Q: What does r²SCAN+rVV10 shifted to the HSE06 gap give for sodium silver lead chloride (NaAgPbCl₄) (Imma)?
A: The long-wavelength limit of the optical refractive index n∞ is 1.88, the high-frequency dielectric constant ε∞ is 3.53, the refractive index at a wavelength of 589 nm is 1.93, the long-wavelength birefringence is 0.040, the birefringence value (Δn) at λ = 589 nm is 0.042 and the Abbe number is 25.

Task: estimate the r²SCAN+rVV10 shifted to the HSE06 gap result for iridium iodide (IrI₃) (R-3).
Answer: long-wavelength limit of the optical refractive index n∞ 2.68, high-frequency dielectric constant ε∞ 7.20, refractive index at a wavelength of 589 nm 3.04, long-wavelength birefringence 0.188, birefringence value (Δn) at λ = 589 nm 0.257 and E_onset (direct absorption, α = 1/μm) 2.44 eV